Q: What does transition-state theory on CCSD(T)//PBE0-D3(BJ) give for the gas-phase reaction SiH3(vinyl) → SiH4 + C2H2 (remark: not checked against measurements)?
A: The log10 of the high-pressure-limit rate constant in s⁻¹ at 200 °C is -30.1, the log10 of the high-pressure-limit rate constant in s⁻¹ at 300 °C is -22.4 and the log10 of the high-pressure-limit rate constant in s⁻¹ at 400 °C is -17.0.

Task: estimate the transition-state theory on ωB97M(2)//PBE0-D3(BJ) result for the gas-phase reaction SnH3(nPr) → SnH2 + C3H8 (remark: not checked against measurements).
Answer: log10 of the high-pressure-limit rate constant in s⁻¹ at 200 °C -12.2, log10 of the high-pressure-limit rate constant in s⁻¹ at 300 °C -7.7 and log10 of the high-pressure-limit rate constant in s⁻¹ at 400 °C -4.5

Q: What does transition-state theory on PBE0-D3(BJ) give for the gas-phase reaction ZrCl3(StBu) → ZrCl3(SH) + Me2C=CH2 (remark: not checked against measurements)?
A: The log10 of the high-pressure-limit rate constant in s⁻¹ at 200 °C is -2.9, the log10 of the high-pressure-limit rate constant in s⁻¹ at 300 °C is 0.1 and the log10 of the high-pressure-limit rate constant in s⁻¹ at 400 °C is 2.2.

Task: estimate the transition-state theory on ωB97M(2)//PBE0-D3(BJ) result for the gas-phase reaction SiH3(NiPr2) → SiH(NiPr2) + H2 (remark: not checked against measurements).
Answer: log10 of the high-pressure-limit rate constant in s⁻¹ at 200 °C -15.7, log10 of the high-pressure-limit rate constant in s⁻¹ at 300 °C -10.7 and log10 of the high-pressure-limit rate constant in s⁻¹ at 400 °C -7.1